Calculated properties

hydroxylated (101) face of α-cristobalite (SiO₂) bearing 4.9 Q³ silanols per nm², etch step (*CH2)SiF2(CH3) + HCl(g) → *CH3 + SiClF2(CH3)(g) (HCl breaking the last Si-C back bond), 1.63 nm² cell
functional: transition-state theory on rev-vdW-DF2//r2SCAN+rVV10
remark: r2SCAN+rVV10 missed its lab check on barriers
log₁₀[r(1 Torr, 25 °C)/s⁻¹] for reaction from the gas phase (r per free site): -20.7
log₁₀[r(1 Torr, 250 °C)/s⁻¹] for reaction from the gas phase (r per free site): -10.8
log₁₀[r(1 Torr, 600 °C)/s⁻¹] for reaction from the gas phase (r per free site): -5.4
log10 of the rate constant in s⁻¹ for reaction from the adsorbed state at 25 °C: -17.6
log10 of the rate constant in s⁻¹ for reaction from the adsorbed state at 250 °C: -4.8
log10 of the rate constant in s⁻¹ for reaction from the adsorbed state at 600 °C: 1.9

clean Si(001)-(2×1), reaction H2O(g) → OH* + H* (dissociative adsorption; OH goes to the Si atom and H to the Ge atom) at the two atoms of one dimer (bare Si and bare Ge), 2.36 nm² cell
functional: transition-state theory on HSE06-D3(BJ)//r2SCAN+rVV10
remark: r2SCAN+rVV10 missed its lab check on barriers
log10 of the gas-surface reaction rate in s⁻¹ per free site at a reactant gas pressure of 1 Torr and 400 °C: 4.0
log10 of the gas-surface reaction rate in s⁻¹ per free site at a reactant gas pressure of 1 Torr and 600 °C: 3.6
log10 of the gas-surface reaction rate in s⁻¹ per free site at a reactant gas pressure of 1 Torr and 800 °C: 3.4
log10 of the gas-surface reaction rate in s⁻¹ per free site at a reactant gas pressure of 1 Torr and 1000 °C: 3.3
log10 of the rate constant in s⁻¹ from the adsorbed state at 400 °C: 8.6
log10 of the rate constant in s⁻¹ from the adsorbed state at 600 °C: 9.5

clean strained-Si (001) surface (2×1, −3.0% in-plane strain), reaction SiH3CH3(g) → SiH2CH3* + H* (dissociative adsorption) at the two atoms of one dimer (bare Si and bare Si), 2.22 nm² cell
functional: transition-state theory on RPBE//r2SCAN+rVV10
remark: r2SCAN+rVV10 missed its lab check on barriers
log10 of the gas-surface reaction rate in s⁻¹ per free site at a reactant gas pressure of 1 Torr and 400 °C: -1.1
log10 of the gas-surface reaction rate in s⁻¹ per free site at a reactant gas pressure of 1 Torr and 600 °C: -0.4
log10 of the gas-surface reaction rate in s⁻¹ per free site at a reactant gas pressure of 1 Torr and 800 °C: 0.1
log10 of the gas-surface reaction rate in s⁻¹ per free site at a reactant gas pressure of 1 Torr and 1000 °C: 0.5

Cl-covered Ge(001)-2×1, reaction SiCl2(g) + Cl* → SiCl3* (insertion in a surface bond) at a surface Ge atom, 2.56 nm² cell
functional: transition-state theory on ωB97M-V//r2SCAN+rVV10 with a CCSD(T) cluster correction
remark: not checked against measurements
log10 of the gas-surface reaction rate in s⁻¹ per free site at a reactant gas pressure of 1 Torr and 300 °C: 0.6
log10 of the gas-surface reaction rate in s⁻¹ per free site at a reactant gas pressure of 1 Torr and 400 °C: 0.7
log10 of the gas-surface reaction rate in s⁻¹ per free site at a reactant gas pressure of 1 Torr and 500 °C: 0.8
log10 of the rate constant in s⁻¹ from the adsorbed state at 300 °C: 9.4
log10 of the rate constant in s⁻¹ from the adsorbed state at 400 °C: 9.7
log10 of the rate constant in s⁻¹ from the adsorbed state at 500 °C: 10.0

β-Si₃N₄(0001) surface with 6.0 NH₂ and 6.0 NH groups per nm², etch step (*N)2Si(OH)2 + HCOOH(g) → (*N)Si(OCHO)(OH)2 + *NH (HCOOH breaking the Si-N back bond; once the site has reacted with 1 H2O; the site also has a dative bond to *NH2), 1.50 nm² cell
functional: transition-state theory on ωB97M-V//r2SCAN+rVV10
remark: r2SCAN+rVV10 missed its lab check on barriers
log10 of the rate of passing over the activation barrier in s⁻¹ per available site, gas reactant at 1 Torr, 25 °C: -36.9
log10 of the rate of passing over the activation barrier in s⁻¹ per available site, gas reactant at 1 Torr, 250 °C: -21.0
log10 of the rate of passing over the activation barrier in s⁻¹ per available site, gas reactant at 1 Torr, 600 °C: -12.3
log10 of the rate constant (s⁻¹) from the adsorbed state at 25 °C: -36.5
log10 of the rate constant (s⁻¹) from the adsorbed state at 250 °C: -15.8
log10 of the rate constant (s⁻¹) from the adsorbed state at 600 °C: -4.8